Within HSE06 + SOC, Si0.75Ge0.25/Si0.4375Ge0.5625 on a (001) Si0.5Ge0.5 substrate is found to have an electron barrier from the first layer into the second of 0.304 eV, a hole barrier from the first layer into the second of -0.207 eV, a computed first layer's gap of 0.869 eV and a computed second layer's gap of 0.966 eV. Al0.5Ga0.5N/AlN on a (0001) Al0.5Ga0.5N substrate was studied in HSE06 + SOC, where its electron barrier from the first layer into the second equals 0.797 eV, its computed first layer's gap equals 4.297 eV and its computed second layer's gap equals 5.356 eV.